Crystal & Case & Functional & Remark & r(Zn_attacked–O_leaving) [Å] & Zn–F distance (attacked atom to the molecule's F) [Å] & F–H distance (F from the molecule, H the transferred atom) [Å] & O(leaving)–H(transferred) distance [Å] \\
\hline
amorphous ZnSnO3 network & reaction Zn-O + HF → Zn-F + H-O of one molecule with one Zn-O bond, at a 2.09 Å Zn–O bond taken as representative, attacked Zn coordinated to 5 O, leaving O to 2 Sn and 1 Zn at angles of 97° and 122° to the bond, FS & r²SCAN+rVV10 & a learned potential made the glass; other bonds change too; the molecule falls apart with no barrier; the attacked bond doesn't fully break & 2.54 & 2.04 & 1.39 & 1.02 \\